Calculated properties

| compound | symmetry | case | functional | remark | result |
|---|---|---|---|---|---|
| triclinic CrH$_{16}$C$_8$O$_2$Br$_2$ (010) | P-1 | top layer half a plane of H, then half a plane of H and HC, from the bulk band edges | r2SCAN+rVV10 | - | ionization potential (IP) 3.36 eV |
| tetragonal Ti$_5$RhSb$_2$ (100) | I4/mcm | top layer Ti, then Sb | r2SCAN | - | surface formation energy 1.31 J/m2 |
| triclinic Mg$_2$B$_2$O$_5$ | P-1 | point defect O$_\text{i}$ | r2SCAN with HSE06 band edges | - | E(+/0) - E$_{VBM}$ 0.85 eV; E$_{CBM}$ - E(+/0) 6.32 eV; E(-/2-) - E$_{VBM}$ 3.10 eV; E$_{CBM}$ - E(-/2-) 4.08 eV |
| NdSF | P4/nmm | (101) surface, ending in S over F | r2SCAN | 4f levels left out | occupied surface-state energy relative to the VBM 0.27 eV; half the trace of the surface stress tensor (tensile positive) 2.3 N/m |
| wolframite InTaO4 | P2/c | (001) surface, ending in O over O and InTa, from the bulk band edges | r2SCAN | - | ionization potential (IP) 7.56 eV |
| zinc-blende GaAs | F-43m | Sb on Ga's site | r2SCAN with HSE06 band edges | - | E(2+/+) - E$_{VBM}$ 0.62 eV; E$_{CBM}$ - E(2+/+) 0.73 eV; E(+/0) - E$_{VBM}$ 1.04 eV; E$_{CBM}$ - E(+/0) 0.31 eV |
| Sb$_{0.5}$Bi$_{0.5}$Te | P-3m1 | randomly mixed alloy | r2SCAN+rVV10 | - | formation energy per atom -0.17 eV atom⁻¹ |
| defect chalcopyrite ZnAl$_2$Te$_4$ | - | point defect H$_\text{i}$, optimal growth conditions for forming the defect | r2SCAN+rVV10 with HSE06 band edges | - | defect formation energy with E$_F$ halfway between the VBM and CBM 1.63 eV |